the gas-phase abstraction RuCl4 + CH3 → RuCl3 + CH3Cl was studied in PBE0-D3(BJ)//ωB97X-D3(BJ) (remark: the same calculation in ωB97M-V missed its lab check on activation energies; a ground state's spin is unsure), where its quartet-path enthalpy barrier at 298 K measured from the separated reactants equals -51.2 kJ mol⁻¹. Within PBE0-D3(BJ)//ωB97X-D3(BJ), the gas-phase protolysis MoHCp2(OH) + H2O → MoCp2(OH)2 + H2 (remark: the same calculation in ωB97M-V missed its lab check on activation energies) is found to have an activation enthalpy ΔH‡ at 298 K for the singlet pathway from isolated reactants of 183.5 kJ mol⁻¹. the gas-phase abstraction Rh(acac)(cod) + CH3 → Rh(cyclo[CH2CH2CHCHCH2CHCHCH])(acac) + CH4 (acac: acetylacetonate, cod: 1,5-cyclooctadiene) was studied in PW6B95-D3(BJ)//ωB97X-D3(BJ) (remark: the same calculation in ωB97M-V missed its lab check on activation energies), where its doublet TS enthalpy relative to isolated reactants (T = 298 K) equals 22.5 kJ mol⁻¹. the reaction of Si(CH₃)₄ with HBr to form SiBr(CH₃)₃ and CH₄ in the gas phase was studied in ωB97M-V//ωB97X-D3(BJ) (remark: this method missed its lab check on activation energies), where its activation enthalpy ΔH‡ at 298 K for the singlet pathway from isolated reactants equals 134.7 kJ mol⁻¹. the gas-phase ligand exchange MoO₂I₂ + CH₃CH(CH₃)OH → MoO₂(CH₃CH(CH₃)O)I + HI was studied in PBE0-D3(BJ)//ωB97X-D3(BJ) (remark: the same calculation in ωB97M-V missed its lab check on activation energies), where its activation enthalpy ΔH‡ at 298 K for the singlet pathway from isolated reactants equals 26.0 kJ mol⁻¹. Within PBE0-D3(BJ)//ωB97X-D3(BJ), the reaction of MoCl₄ with HBr to form MoBrCl₃ and HCl in the gas phase (remark: the same calculation in ωB97M-V missed its lab check on activation energies) is found to have a Δ‡H at 298 K (triplet PES, referenced to separated reactants) of 45.9 kJ mol⁻¹. Within ωB97M-V//ωB97X-D3(BJ), the vapor-phase conversion of RhCl₃ to Rh(CH₃C(O)O)Cl₂ by protonolysis with CH₃C(O)OH (byproduct HCl) (remark: this method missed its lab check on activation energies; a ground state's spin is unsure) is found to have a Δ‡H at 298 K (triplet PES, referenced to separated reactants) of -23.8 kJ mol⁻¹. the gas-phase reaction between SnCl₂ and SiCl₃ yielding SnCl and SiCl₄ by abstraction was studied in r2SCAN-D4//ωB97X-D3(BJ) (remark: the same calculation in ωB97M-V missed its lab check on activation energies), where its doublet TS enthalpy relative to isolated reactants (T = 298 K) equals -32.3 kJ mol⁻¹.